Simulation summary

According to LDA, Ti3As4 (Pnma) has a density of states N(E) averaged over approximately E_F ± 0.4 eV of 0.575 states/eV per atom.

According to rVV10, Nb4Si3GeSe4 (I-42m) has a density of states N(E) averaged over approximately E_F ± 0.4 eV of 0.470 states/eV per atom.

At the GGA-PBEsol level, PdAl2 (Fm-3m) (remark: doubtful) shows a density of states N(E) averaged over approximately E_F ± 0.4 eV of 0.339 states/eV per atom.

According to rMS-RPBEl, TaMo2WN4 (Amm2) has a density of states N(E) averaged over approximately E_F ± 0.4 eV of 0.423 states/eV per atom and a formation energy referenced to the P-6m2 phases of Mo3WN4 and Ta3WN4 of -7.418 meV/atom.

At the GGA-PBEsol level, CaYAu2Li2 (Cm) shows a density of states N(E) averaged over approximately E_F ± 0.4 eV of 0.613 states/eV per atom, a max. Γ phonon freq. (computed cell) of 393.9 1/cm and a formation energy referenced to the Imm2 phases of CaAuLi and YAuLi of -4.749 meV/atom.

At the rev-vdW-DF2 level, MgMnSi (P4/nmm) shows a density of states N(E) averaged over approximately E_F ± 0.4 eV of 0.564 states/eV per atom, a spin polarization around the Fermi energy of -9.27 % and a largest local magnetic moment (spin contribution) of 1.736 μB.

At the HSE06 level, Ti6LiZn2Sn3 (C2/m) shows a density of states N(E) averaged over approximately E_F ± 0.4 eV of 0.569 states/eV per atom, a max. Γ phonon freq. (computed cell) of 431.7 1/cm and a formation energy referenced to the P4/mmm phases of Ti2ZnSn and Ti2LiSn of -6.818 meV/atom.

According to r2SCAN+rVV10, NbVNi2 (Imma) has a density of states N(E) averaged over approximately E_F ± 0.4 eV of 0.781 states/eV per atom and a formation energy referenced to the P4/nmm phases of NbNi and VNi of 39.05 meV/atom.

At the r²SCAN level, Sn2Pt2S2Te5Se (Cm) (remark: doubtful: it relaxed to a cell whose proportions differ from the given one's by over 8%) shows a density of states N(E) averaged over approximately E_F ± 0.4 eV of 0.214 states/eV per atom, a modulus of rigidity (Hill average) of 16.39 GPa, an isotropic Young's modulus in the Voigt–Reuss–Hill (VRH) scheme of 40.76 GPa, a Poisson's ratio (Hill) of 0.243, a polycrystalline longitudinal sound velocity of 2.612 km/s and a v_t (polycrystal) of 1.521 km/s.

According to GGA-PBEsol, Mn4Zn3GaGe4 (Amm2) has a density of states N(E) averaged over approximately E_F ± 0.4 eV of 0.447 states/eV per atom, a spin polarization around the Fermi energy of -21.71 % and a largest local magnetic moment (spin contribution) of 2.099 μB.

At the rVV10 level, HfW3Se7Te (P3m1) shows a density of states N(E) averaged over approximately E_F ± 0.4 eV of 0.177 states/eV per atom, a modulus of rigidity (Hill average) of 26.13 GPa, an isotropic Young's modulus in the Voigt–Reuss–Hill (VRH) scheme of 66.11 GPa, an elastic tensor component C11 of 143.1 GPa, an elastic tensor component C12 of 43.60 GPa and an elastic tensor component C13 of 12.48 GPa.

At the HISS level, SnPbSi2CGe3 (Cm) shows a density of states N(E) averaged over approximately E_F ± 0.4 eV of 0.040 states/eV per atom and a formation energy referenced to the Cm phases of Sn2Si2CGe3 and Pb2Si2CGe3 of 16.73 meV/atom.

According to HSE06, CrNb2CN2 (Immm) (+3% biaxial strain in the (010) plane, other dimensions held) has a density of states N(E) averaged over approximately E_F ± 0.4 eV of 0.311 states/eV per atom, a largest local magnetic moment (spin contribution) of 2.699 μB, a strain energy per atom of 37.70 meV/atom and a half-trace of the in-plane stress tensor (compression negative) of 17.61 GPa.

At the HSE06 level, CuAuIn4 (P4/mmm) shows a density of states N(E) averaged over approximately E_F ± 0.4 eV of 0.282 states/eV per atom.

At the r2SCAN+rVV10 level, CsVTe2 (C2/c) shows a density of states N(E) averaged over approximately E_F ± 0.4 eV of 0.439 states/eV per atom, a spin polarization around the Fermi energy of 99.06 % and a largest local magnetic moment (spin contribution) of 2.096 μB.

At the TPSS level, PdAuSn4 (P4/mmm) shows a density of states N(E) averaged over approximately E_F ± 0.4 eV of 0.477 states/eV per atom.